compound & theory & remark & E_th (thermochemical, 0 K) [eV] \\
\hline
gas-phase dissociative electron attachment e⁻ + CrCp(NH2) → Cr(NH2)⁻ + Cp & r2SCAN-D4//ωB97X-D3(BJ) & not checked against measurements & 2.95 \\